Formula, Case, Functional, Remark, Result
gaseous CHCl2I, name: dichloroiodomethane, binary-encounter-Bethe (BEB) theory on G0W0 levels//ωB97X-D3(BJ), not checked against measurements, peak position of the electron-impact ionization cross section 64 eV
B≡Si3 in place of •Si≡Si3 near the (001) Si/HfSiO4 interface, "0.6 Å into the Si from interface 2, the lower (001) face of Si against HfSiO4", HISS, one site in one model; shallow levels aren't counted, equilibrium trap charge state with E_F at E_v of Si 0.00 e; thermodynamically stable charge state for E_F at the Si CBM -1 e
"bare, unpassivated (-111) surface of the monoclinic polymorph of HfO2", "C atom (bonded to 3 H and N; C-N 1.45 Å; one of 9 alike) of intact adsorbed Ta(NMe2)5, coverage 0.76 per nm²", r²SCAN+rVV10, "partly dissociated, with a bond stretched by over 18%", d_min(C–H) 1.08 Å; maximum C–H bond length 1.10 Å; height above the topmost non-hydrogen atom of the adsorbate-free surface 4.5 Å
reconstructed amorphous SiO2 with F, "one impact of a neutral 50 eV Ar atom, incident along the normal, on a line that passes 0.81 Å from F at the top and 1.47 Å from Si 1.3 Å below the top, slab at 0 K, depths below the host's highest atom, negative above it", r²SCAN molecular dynamics, "the total energy wasn't well conserved; one trajectory, not a mean; a learned potential made the glass", kinetic energy of the projectile at t = 0.8 fs 50.00 eV; kinetic energy of the projectile at t = 5 fs 49.86 eV; kinetic energy of the projectile at t = 9.2 fs 48.21 eV; kinetic energy of the projectile at t = 13.6 fs 38.53 eV; kinetic energy of the projectile at t = 16.6 fs 28.90 eV; kinetic energy of the projectile at t = 18.9 fs 25.23 eV
"GaN(0001), with NH2 on three in four of the top Ga atoms and NH3 on the rest, after adsorbing 1.0 HCl per nm²", 1.05 nm² cell, r²SCAN+rVV10, "a rebuilt layer, which a real surface needn't reach; the polar slab has an unscreened field", mean Bader charge (added Cl held by hydrogen bonds alone) -0.76 e
"bare CoSi2(111), ending in a Si-Co-Si trilayer", "ordered monolayer of the thiol C12H26S (R-SH → RS* + ½ H2, R = dodecyl), 4.1 molecules per nm², 2 per cell", optB88-vdW on rev-vdW-DF2 geometries, this kind of calculation missed its lab check; such changes were mostly too negative; noisy by about 0.05 eV, work function shift relative to the uncoated surface -1.64 eV
Cu/Nb(100) (single adatom), -, transition-state theory on RPBE with r²SCAN+rVV10's prefactor, the same calculation in r2SCAN+rVV10 missed its lab check on barriers, single-path hopping rate in the most favourable direction at 25 °C 2100 s⁻¹; single-path hopping rate in the most favourable direction at 100 °C 140000 s⁻¹; single-path hopping rate in the most favourable direction at 250 °C 1.8e+07 s⁻¹; single-path hopping rate in the most favourable direction at 400 °C 2.6e+08 s⁻¹
monoclinic Ga2O3, "(Li_Ga–Ti_Ga) defect complex, charge +2, spin 3/2, on the Ga site with 4 O at a mean 1.84 Å and the Ga site with 6 O at a mean 2.00 Å, about Cs symmetry, nucleus: Ga with 6 O at 1.93 to 2.06 Å, 4.4 Å from the atom with the most spin, mean of 2 alike", HSE06, "the ground state is unsure; the sign means little, as η is near 1", e²qQ/h for ⁶⁹Ga 10.7 MHz; η_EFG 0.93